Simulation summary

compound; symmetry; case; functional; remark; result
Se₀.₅₃Te₀.₃₁As₀.₁₆ glass; -; -; r²SCAN+rVV10; -; formation energy 0.043 eV/atom
B₃O₆Y; Ibam; -; DFT (r2SCAN); -; electron polaron mass 2.3 m_e
CoCu₄Pd₅; P4/mmm; -; r²SCAN + spin-orbit coupling; -; "magnetic anisotropy constant 1.72 MJ/m³; magnetic anisotropy energy 1.4 meV per magnetic atom; magnetic anisotropy field 18 T; magnetic hardness parameter 6.07; bound on the energy product 12 kJ/m³"
Al₄IrLaPd₂; R3̄m; -; DFT (r2SCAN); -; "quadrupole coupling size (Ir) 29.1 MHz; highest NQR line (Ir) 14.6 MHz"
O₁₁Se₂V₂; C2/c; Dy_V defect; r²SCAN with HSE06 band edges; 4f levels left out; "transition level above valence band (+2/+1) 0.34 eV; transition level below conduction band (+2/+1) 3.40 eV"
ordered GeTe₀.₈₇₅Se₀.₁₂₅; R3m; Ga_Ge defect, Wyckoff 9b, (x, y, z) = (0.16, 0.84, 0.83); r²SCAN+rVV10 with HSE06 band edges; -; "transition level above valence band (0/-1) 0.00 eV; transition level below conduction band (0/-1) 0.62 eV"
orthorhombic LaInO3; Pnma; Gd on La's site, in the growth that favours it most; r²SCAN with HSE06 band edges; further charges may be stable; formation energy with Fermi level at valence band top (charge 0) 0.28 eV
BeSeO₃·H₂O; P2₁2₁2₁; calculated at 300 K; DFT (r2SCAN); -; "four phonon percent of heat carrying phonons scattering 7; tunnelling percent of conductivity 14"